Calculated properties

HSE06 gives arsenic incorporated on the cobalt sublattice in AlCo2Si2 (P-3m1, trigonal) (5.56% As substitution) a DOS within ~0.4 eV of E_F of 0.138 states/eV per atom.
PBEsol predicts that a neutral hydrogen interstitial in VZrO4 (P2/c, monoclinic) (24-atom supercell) has a DOS within ~0.4 eV of E_F of 0.365 states/eV per atom, a near-E_F spin polarization of 98.63 %, a cell spin magnetic moment of 5 μB and a largest local spin magnetic moment μ_spin of 1.112 μB.
r2SCAN predicts that Ba2Mg4GaSn3 (C222) has a DOS within ~0.4 eV of E_F of 0.336 states/eV per atom.
PBEsol gives Ru2MnNb (P4/mmm, tetragonal) a DOS within ~0.4 eV of E_F of 0.658 states/eV per atom, a near-E_F spin polarization of 25.17 % and a largest local spin magnetic moment μ_spin of 3.294 μB.
PBEsol gives Ga15LiNb20 (Amm2, orthorhombic) a DOS within ~0.4 eV of E_F of 0.536 states/eV per atom.
r2SCAN gives a neutral titanium antisite on the niobium site (site 3 of 3) in Nb3TiC2Sn2 (P3m1, trigonal) (32-atom supercell) a DOS within ~0.4 eV of E_F of 0.508 states/eV per atom.
r2SCAN gives zirconium incorporated on the yttrium sublattice in YMg2 (I41/amd, tetragonal) (1 out of 8) a DOS within ~0.4 eV of E_F of 0.865 states/eV per atom.
r2SCAN+SOC gives Ca3Pd2As4 (C2/m) (remark: doubtful) a DOS within ~0.4 eV of E_F of 0.323 states/eV per atom.
LDA gives HfFe5B2 (Immm) a DOS within ~0.4 eV of E_F of 0.808 states/eV per atom, a near-E_F spin polarization of -22.72 % and a largest local spin magnetic moment μ_spin of 1.885 μB.
r2SCAN gives ordered Y2Si2.5Ge0.5 (C2/m, monoclinic) a DOS within ~0.4 eV of E_F of 0.295 states/eV per atom and a ΔH_mix relative to Y2Ge3 (Immm) and Y2Si3 (Immm) of 3.771 meV per atom.
HSE06 gives nitrogen incorporated on the carbon sublattice in AlV3C2 (P63/mmc, hexagonal) (1 out of 16) a DOS within ~0.4 eV of E_F of 0.354 states/eV per atom.
WC predicts that Cu2SeS (P21) has a DOS within ~0.4 eV of E_F of 0.203 states/eV per atom.